formula, system, functional, remark, initial-state Hf 4f binding-energy shift caused by the defect (one atom 1.9 Å from the defect's centre) [eV], initial-state Zn 2p binding-energy shift caused by the defect (one atom 2.0 Å from the defect's centre) [eV], initial-state O 1s binding-energy shift caused by the defect (one atom 2.2 Å from the defect's centre) [eV], initial-state Hf 4f binding-energy shift caused by the defect (one atom 2.3 Å from the defect's centre) [eV], initial-state O 1s binding-energy shift caused by the defect (one atom 2.5 Å from the defect's centre) [eV], initial-state O 1s binding-energy shift caused by the defect (mean over 2 atoms 2.6 Å from the defect's centre) [eV]
a-HfO₂/a-InGa₃Zn₂O₈ stack, "O vacancy with added 2 F (charge +2; 1.5 Å into the amorphous HfO2 from the interface; nearest its centre are F at 0.9 Å, F at 1.8 Å and Hf at 1.9 Å) in a stack", PBEsol on HSE06 geometries, atoms' shifts narrowly missed their lab check; one small model of the interface; includes a wider rearrangement of the stack, 0.27, -0.11, 0.11, 0.32, 0.24, 0.49